formula; case; theory; remark; result
HI* + * → H* + I* on Ni/Si-terminated NiSi(111), with * a surface site; -; harmonic transition-state theory on rev-vdW-DF2; "this method missed its lab check on barriers; the saddle is mainly another motion than the bond's breaking"; "log10 of the forward rate constant in s⁻¹ at 200 °C 12.2; log10 of the forward rate constant in s⁻¹ at 300 °C 12.3; log10 of the forward rate constant in s⁻¹ at 400 °C 12.3; log10(k_rev/s⁻¹) at 300 °C, per site at unit coverages -3.1; reactive sticking coefficient at 300 °C (log10) -0.1"
reaction cyclo[C(CHC)CH(O)CHCCCH]* → cyclo[C(CH)CH(O)CHCCCH]* + C* on Ru(10-11); -; harmonic transition-state theory on RPBE//rev-vdW-DF2; -; "log10 of the forward rate constant in s⁻¹ at 200 °C 0.3; log10 of the forward rate constant in s⁻¹ at 300 °C 2.5; log10 of the forward rate constant in s⁻¹ at 400 °C 4.1; log10(k_rev/s⁻¹) at 300 °C, per site at unit coverages 0.2"
AlCl_ads → Al_ads + Cl_ads on the (321) surface of molybdenum; -; harmonic transition-state theory on rev-vdW-DF2; this method missed its lab check on barriers; "log10 of the forward rate constant in s⁻¹ at 200 °C 11.7; log10 of the forward rate constant in s⁻¹ at 300 °C 11.8; log10 of the forward rate constant in s⁻¹ at 400 °C 11.9; log10(k_rev/s⁻¹) at 300 °C, per site at unit coverages 7.7; reactive sticking coefficient at 300 °C (log10) 0.0"
H2* + Cl* → HCl* + H* on Ir(111); -; harmonic transition-state theory on rev-vdW-DF2; "this method missed its lab check on barriers; only an estimate, as no saddle converged"; "log10(kf/s⁻¹) at 200 °C, per site at unit coverages 7.2; log10(kf/s⁻¹) at 300 °C, per site at unit coverages 7.6; log10(kf/s⁻¹) at 400 °C, per site at unit coverages 7.9; log10(k_rev/s⁻¹) at 300 °C, per site at unit coverages 11.5"
CH3N(ads) → CH3(ads) + N(ads) on Ti5Si3(0001) with mixed Si/Ti termination; -; harmonic transition-state theory on optB88-vdW//rev-vdW-DF2; "the same calculation in rev-vdW-DF2 missed its lab check on barriers; the program warned about an electronic state; its magnetic state may differ from rev-vdW-DF2's"; "log10 of the forward rate constant in s⁻¹ at 200 °C 0.1; log10 of the forward rate constant in s⁻¹ at 300 °C 2.5; log10 of the forward rate constant in s⁻¹ at 400 °C 4.3; log10(k_rev/s⁻¹) at 300 °C, per site at unit coverages -9.4"
elementary step SiCl3N(CH3)2* → SiCl2N(CH3)2* + Cl* over the silicon-terminated (021) facet of C49-phase TiSi2 (axis convention a < c < b); -; harmonic transition-state theory on r²SCAN+rVV10//rev-vdW-DF2; the same calculation in rev-vdW-DF2 missed its lab check on barriers; "log10 of the forward rate constant in s⁻¹ at 200 °C 2.6; log10 of the forward rate constant in s⁻¹ at 300 °C 4.2; log10 of the forward rate constant in s⁻¹ at 400 °C 5.3; log10(k_rev/s⁻¹) at 300 °C, per site at unit coverages -3.7; reactive sticking coefficient at 300 °C (log10) -7.8"
the reaction CH3CH2CH2CH* → CH3CH2CH2C* + H* on Al-terminated γ-TiAl(110); -; harmonic transition-state theory on rev-vdW-DF2; this method missed its lab check on barriers; "log10 of the forward rate constant in s⁻¹ at 200 °C 10.1; log10 of the forward rate constant in s⁻¹ at 300 °C 10.6; log10 of the forward rate constant in s⁻¹ at 400 °C 11.1; log10(k_rev/s⁻¹) at 300 °C, per site at unit coverages 5.9"
the reaction acac* + H2O* → Hacac* + OH* on Rh(111); Hacac: acetylacetone (enol), acac: acetylacetonate; harmonic transition-state theory on optB88-vdW//rev-vdW-DF2; "the same calculation in rev-vdW-DF2 missed its lab check on barriers; the saddle is mainly another motion than the bond's breaking"; "log10(kf/s⁻¹) at 200 °C, per site at unit coverages 8.1; log10(kf/s⁻¹) at 300 °C, per site at unit coverages 8.5; log10(kf/s⁻¹) at 400 °C, per site at unit coverages 8.8; log10(k_rev/s⁻¹) at 300 °C, per site at unit coverages 11.2"
reaction Al(CH3CH(CH2)CH3)2(CH2CHCH2)* → Al(CH3CH(CH2)CH3)(CH2CHCH2)* + CH3CH(CH2)CH3* on Al/Co-terminated CoAl(110); -; harmonic transition-state theory on optB88-vdW//rev-vdW-DF2; "the same calculation in rev-vdW-DF2 missed its lab check on barriers; a bond is so stretched that an adsorbate may be little more than its pieces; the program warned about an electronic state"; "log10 of the forward rate constant in s⁻¹ at 200 °C 7.3; log10 of the forward rate constant in s⁻¹ at 300 °C 8.1; log10 of the forward rate constant in s⁻¹ at 400 °C 8.7"
splitting of chemisorbed AlH2Cl into adsorbed AlH2 and a chlorine adatom on Al-terminated Al3Ti(110); -; harmonic transition-state theory on RPBE//rev-vdW-DF2; -; "log10 of the forward rate constant in s⁻¹ at 200 °C 8.9; log10 of the forward rate constant in s⁻¹ at 300 °C 9.6; log10 of the forward rate constant in s⁻¹ at 400 °C 10.1; log10(k_rev/s⁻¹) at 300 °C, per site at unit coverages 12.0; reactive sticking coefficient at 300 °C (log10) 0.0"
decomposition of adsorbed CH3CH(CH2)NC(CH3)NC(CH2)CH3 to adsorbed CH3C(CH2)NC(CH3)N and adsorbed CH3CHCH2 on the Cu(111) surface; -; harmonic transition-state theory on optB88-vdW//rev-vdW-DF2; the same calculation in rev-vdW-DF2 missed its lab check on barriers; "log10 of the forward rate constant in s⁻¹ at 200 °C 1.7; log10 of the forward rate constant in s⁻¹ at 300 °C 3.8; log10 of the forward rate constant in s⁻¹ at 400 °C 5.3; log10(k_rev/s⁻¹) at 300 °C, per site at unit coverages 4.2"
dissociation of adsorbed CH3NCH into adsorbed CH3NC and adsorbed H on the Ru/Si-terminated (110) surface of CsCl-type RuSi; -; harmonic transition-state theory on rev-vdW-DF2; this method missed its lab check on barriers; "log10 of the forward rate constant in s⁻¹ at 200 °C 3.7; log10 of the forward rate constant in s⁻¹ at 300 °C 5.3; log10 of the forward rate constant in s⁻¹ at 400 °C 6.4; log10(k_rev/s⁻¹) at 300 °C, per site at unit coverages 3.6"
reaction CH3CC(a) → CH2CC(a) + H(a) on IrSi(011), Si termination, b < a < c axis convention; -; harmonic transition-state theory on optB88-vdW//rev-vdW-DF2; the same calculation in rev-vdW-DF2 missed its lab check on barriers; "log10 of the forward rate constant in s⁻¹ at 200 °C 2.3; log10 of the forward rate constant in s⁻¹ at 300 °C 4.1; log10 of the forward rate constant in s⁻¹ at 400 °C 5.4; log10(k_rev/s⁻¹) at 300 °C, per site at unit coverages 8.2"
the reaction H2O* → OH* + H* on Co(0001); -; harmonic transition-state theory on r²SCAN+rVV10//rev-vdW-DF2; the same calculation in rev-vdW-DF2 missed its lab check on barriers; "log10 of the forward rate constant in s⁻¹ at 200 °C 5.1; log10 of the forward rate constant in s⁻¹ at 300 °C 6.3; log10 of the forward rate constant in s⁻¹ at 400 °C 7.2; log10(k_rev/s⁻¹) at 300 °C, per site at unit coverages -1.5; reactive sticking coefficient at 300 °C (log10) -4.1"
the reaction SiHBr3* → SiBr3* + H* on Si-terminated Mo3Si(110); -; harmonic transition-state theory on RPBE//rev-vdW-DF2; "the barrier may be too low, as DFT didn't follow the whole path; it probably has a faster way to split; the reactant is unbound in this method, so this means little"; "log10 of the forward rate constant in s⁻¹ at 200 °C 8.7; log10 of the forward rate constant in s⁻¹ at 300 °C 9.4; log10 of the forward rate constant in s⁻¹ at 400 °C 9.8"
elementary step MoF2* → MoF* + F* on Si-terminated MoSi2(10-11) (hexagonal phase); -; harmonic transition-state theory on rev-vdW-DF2; "this method missed its lab check on barriers; the saddle has no imaginary mode on a rigid slab; the surface itself rearranges; the saddle is mainly another motion than the bond's breaking"; "log10 of the forward rate constant in s⁻¹ at 200 °C 8.3; log10 of the forward rate constant in s⁻¹ at 300 °C 9.1; log10 of the forward rate constant in s⁻¹ at 400 °C 9.6; log10(k_rev/s⁻¹) at 300 °C, per site at unit coverages 4.5"